{"compound": "GaPN₂", "space_group": "P2₁", "method": "derived from HSE06 and from r2SCAN's bands fitted to HSE06's (with spin-orbit coupling)", "computed band-gap energy (incl. SOC) [eV]": 2.90}
{"compound": "Zn2TaN3", "space_group": "Cmc21", "system": "temperature: 300, grain: 20", "method": "Boltzmann equation in PBEsol", "isotropic average of κph at T = 300 K from the Peierls-Boltzmann equation at the PBEsol level [W/(m K)]": 21.79, "PBEsol lattice thermal conductivity at 300 K for a grain size of 20 nm [W/(m K)]": 5.30}
{"compound": "ScNaI₂Cl₆", "space_group": "C2/m", "method": "r2SCAN+rVV10", "E_f [eV per atom]": -1.46}
{"compound": "Sc₂BC₂", "space_group": "I4/mmm", "method": "r2SCAN meta-GGA", "room-temperature resistivity [uOhm cm]": 20.2}
{"compound": "Cs₂I₅Br", "space_group": "P2₁/m", "method": "r2SCAN+rVV10", "E_f [eV per atom]": -1.01}
{"compound": "Pb₇TlS₈", "space_group": "Fm-3m", "method": "DFT (PBEsol)", "volume per atom [Å³ per atom]": 25.5}
{"compound": "AgI₃", "space_group": "C2", "method": "HSE06 hybrid DFT", "computed energy gap [eV]": 1.46}
{"compound": "SnZnRb₂S₄", "space_group": "I-4", "method": "r2SCAN meta-GGA", "E_f [eV per atom]": -1.05}
{"compound": "Nb₅Se₄", "space_group": "I4/m", "method": "r2SCAN meta-GGA", "volume per atom [Å³ per atom]": 18.9}
{"compound": "CrAuTeSe", "space_group": "R3m", "method": "r2SCAN+rVV10", "mass per unit volume [g/cm³]": 7.63, "energy above the convex hull of competing phases [meV atom⁻¹]": 104, "E_coh per atom [eV per atom]": 3.55}
{"compound": "CrLi₅F₇", "space_group": "P1", "method": "r2SCAN+U", "volume per atom [Å³ per atom]": 9.6}
{"compound": "HgP₂", "space_group": "P-3m1", "method": "r2SCAN+D4", "net magnetization [μ_B/atom]": 0.00}